Computed values

H-covered Si(001)-2×1, strained by −3.0% in its plane, neutral N atom on Si's site, 2.22 nm² cell by HSE06-D3(BJ)//r2SCAN+rVV10 (remark: r2SCAN+rVV10 missed its lab check; includes a rearrangement of the surface) => E_seg (9th → 3rd atomic layer, between the dimer rows), negative when favorable 0.26 eV, segregation energy L9 → L3 (under a dimer row), negative if segregation is favoured -0.56 eV, fourth-layer between-row segregation energy relative to the ninth layer, negative if favourable 0.16 eV, E(layer 6) − E(layer 9), negative if favorable 0.01 eV